DFT results

Within transition-state theory on rev-vdW-DF2//r2SCAN+rVV10 (no better than guessing on published processes), the initial uptake of (ethylcyclopentadienyl)(pyrrolyl)ruthenium with no inhibitor on OH-terminated Cu$_{2}$O(100) (5.6 bridging groups per nm², a model for native Cu oxide) relative to OH-terminated amorphous SiO$_{2}$ (4.1 groups per nm²) (p$_{precursor}$ = 10 Pa) (remark: this method missed its lab check on sticking probabilities; first steps on ideal surfaces, not a film's selectivity; one patch of a glass that a learned potential made; the limits are for a further step that takes 1 s or no time; the slab has a lower form; this approach missed its lab check on selectivity; uptake on SiO2 is rough; uptake on oxidised Cu may be too high) is found to have a lower-bound log₁₀ uptake-rate ratio, oxidised Cu/SiO$_{2}$, at 150 °C of -10.1 and an upper limit of the base-10 logarithm of the uptake rate on oxidised copper relative to SiO$_{2}$ at 150 °C of -3.2.